Simulation summary

When a Ge dopant on a Zr site adjacent to a C dopant on an O site in baddeleyite (zirconia) (charge +4, at a 3-fold site of O, C1 symmetry) is calculated with HSE06 at r2SCAN's lattice, the mean C–O distance (defect C to 2 O neighbours) is 1.263 Å.